DFT results

r2SCAN gives YbNiGe (space group Pnma) a density of 9.81 g cm⁻³, an energy above the convex hull of competing phases of -29 meV/atom, a cohesive energy of the solid of 4.22 eV/atom and a total density of states (TDOS) at EF of 1.08 per eV per atom.

r2SCAN gives hexagonal Al₄C₄Si (space group P6₃mc, No. 186) a density of 3.04 g cm⁻³, an energy above the convex hull of competing phases of 149 meV/atom and a cohesive energy of the solid of 5.59 eV/atom. Measurements on Al4C4Si (P63mc) find a density of 3.03 g/cm³ (hexagonal).

r2SCAN+rVV10 predicts that cubic perovskite strontium metasilicate has a density of 5.59 g cm⁻³, an energy above the convex hull of competing phases of 225 meV/atom and a cohesive energy of the solid of 6.15 eV/atom. Experimentally, SrSiO3 (monoclinic, C2/c) has a density of 3.65 g/cm³.

r2SCAN predicts that Ti4Sn3C2 (space group P-6m2) has a density of 6.56 g cm⁻³, an energy above the convex hull of competing phases of 45 meV/atom, a cohesive energy of the solid of 5.53 eV/atom and a total density of states (TDOS) at EF of 0.35 per eV per atom.

r2SCAN gives Li2Mg3F8 (space group C2/m) a density of 2.82 g cm⁻³, an energy above the convex hull of competing phases of 20 meV/atom and a cohesive energy of the solid of 4.79 eV/atom.

r2SCAN gives anatase-type tin dioxide a density of 6.13 g cm⁻³, an energy above the convex hull of competing phases of 86 meV/atom and a cohesive energy of the solid of 4.76 eV/atom. Experiment gives SnO2 (cassiterite, P42/mnm) a density of 6.99 g/cm³ (gem-quality mineral). Experiment gives SnO2 (rutile, P42/mnm) a cohesive energy of 330 kcal/mol.

r2SCAN predicts that delta-uranium trioxide has a density of 6.69 g cm⁻³ and a cohesive energy of the solid of 6.72 eV/atom. Experiment gives it a density of 6.7 g/cm³ (δ, cubic).

r2SCAN+D4 predicts that orthorhombic germanium selenide has a density of 5.25 g cm⁻³. Measurements on it find a density of 5.56 g/cm³ (orthorhombic).